Formula	System	Theory	Remark	Result
4H-SiC	Co interstitial defect, total magnetic moment 1 μB for q = 0 and 0 μB for q = -1	DD-r²SCAN + one-dimensional multiphonon theory with HSE06 coupling	one charge is never the lowest (negative U); other routes probably dominate; such values missed their lab check badly, and real capture can be far faster	electron capture cross section by direct multiphonon emission at 300 K for the defect in charge state 0 6e-20 cm²
amorphous 2:1:1 indium-gallium-zinc oxide	O atom (bonded to 3 In at 2.03 to 2.12 Å), no defects, quench #6	r2SCAN	such values missed their lab check; a learned potential made the glass	C_Q(¹⁷O) 4.14 MHz; asymmetry parameter of the nuclear quadrupole interaction 0.51
polar o-phase (Pca21) HfO2 (111) film with 5 layers of metal ions and vacuum on both sides	polar axis [001], (1×2) surface cell of 90 Å² with 3 × (F⁻ adsorbed on the P+ surface, F substituted for O on the P− surface)	r²SCAN+rVV10	not checked against measurements; includes the effect of the field from its faces' net charge	surface excess energy per unit area, averaged over the top and bottom surfaces and referenced to the crystal and free HF and H2O at 0 K 0.923 J m-2; total energy referenced to the monoclinic (P21/c) bulk crystal and isolated HF and H2O at T = 0 K 303.6 meV per cation; energy of reaction of HF with the clean slab to give surface charges and H2O, per charge pair (negative if downhill) -3.140 eV
gaseous RhH(CO)⁺	doublet, cation of: carbonylhydridorhodium	ωB97X-D3(BJ)	-	zero point energy (ZPE) 0.406 eV
the gas-phase ion-pair formation e⁻ + Si(O)H → SiO⁺ + H⁻ + e⁻	-	CCSD(T)//ωB97X-D3(BJ)	not checked against measurements	thermodynamic energy threshold E_thr at 0 K 11.72 eV
gas-phase ion-pair formation e⁻ + GaBr3(NCMe) → GaBr2(NCMe)⁺ + Br⁻ + e⁻	NCMe: acetonitrile	B2GP-PLYP-D3(BJ)//ωB97X-D3(BJ)	not checked against measurements	thermodynamic energy threshold E_thr at 0 K 6.73 eV
an isolated pair of neutral Ar and Sn atoms	lowest electronic state found, classical scattering by the repulsive part of the potential, by centre-of-mass energy	scalar-relativistic PBE0	not checked against measurements	transport cross section at 100 eV 4.58 Å²; transport cross section at 300 eV 2.67 Å²; transport cross section at 1000 eV 1.38 Å²; transport cross section at 3000 eV 0.673 Å²
Pt(CH3)2···SiH2Cl2 precursor complex on the gas-phase oxidative-addition pathway to PtH(SiHCl2)(CH3)2	2S+1 = 1	PW6B95-D3(BJ)//ωB97X-D3(BJ)	not checked against measurements	relative enthalpy at 298 K (vs. separated reactants) -75.6 kJ mol⁻¹